Simulation summary

[PBEsol] Ba3AsCl3 (Pm-3m) (remark: doubtful): static dielectric constant = 14.6
[PBEsol] Mg5Zn2O7 (I4/mmm): static dielectric constant = 13.1
[PBEsol] cubic Li2BeSi (#216) (remark: doubtful): static dielectric constant = 23.4
[r2SCAN] triclinic CdInAlSe3Te (#1): static dielectric constant = 9.7
[r2SCAN] tetragonal Li5PSe (#123), lattice fixed to that of Li5PS: static dielectric constant = 13.2
[r2SCAN+D3(BJ)-ATM] Mg4SiGeO8 (P3m1): static dielectric constant = 7.6
[r2SCAN] IrPS (P213): static dielectric constant = 15.6
[r2SCAN] trigonal RbCdGaBr6 (#149), lattice fixed to that of RbCdInBr6: static dielectric constant = 8.1
[PBEsol] NbRhGe (F-43m) (remark: doubtful): static dielectric constant = 31.3
[r2SCAN] tetragonal K2SCl4I2 (#87): static dielectric constant = 9.4
[PBEsol] InSbO3 (R3m), at 6 GPa: static dielectric constant = 10.9
[r2SCAN] SrO2 (Cmcm), -1% uniaxial strain along [100]: static dielectric constant = 6.5
[LDA] tetragonal BeCN2 (#119): static dielectric constant = 6.4
[r2SCAN] HgMoO4 (C2/c), +0.8% uniaxial strain along [100]: static dielectric constant = 11.9
[r2SCAN+D3(BJ)] tetragonal Cs3RbTe2 (#115), -0.75% isotropic strain within the (001) plane: static dielectric constant = 5.6
[PBEsol] trigonal Na3H2F (#164): static dielectric constant = 7.8
[PBEsol] rhombohedral NaNCO (#148), at 4 gigapascals: static dielectric constant = 3.9
[PBEsol] B2 BaTe (remark: doubtful): static dielectric constant = 29.0
[PBEsol] tetragonal RbLi2H3 (#139): static dielectric constant = 9.3
[r2SCAN] monoclinic MgCdPb4S2Se4 (#8): static dielectric constant = 38.1
[PBEsol] monoclinic Si2GeO6 (#9): static dielectric constant = 5.1
[PBEsol] MgN6 (Fddd): static dielectric constant = 4.1
[r2SCAN] tetragonal LuScAs2O8 (#119), +4.5% shear deformation between [001] and [100]: static dielectric constant = 11.7
[PBEsol] monoclinic Rb3Bi3Te2SSe3 (#8) (remark: doubtful): static dielectric constant = 32.3